Calculations on CrV5O12 [C2] with r2SCAN + SOC yield a MAE/V of 0.057 MJ/m³, a magneto-crystalline anisotropy energy E_MCA of 0.021 meV per magnetic atom and a spin magnetization of 0.35 T.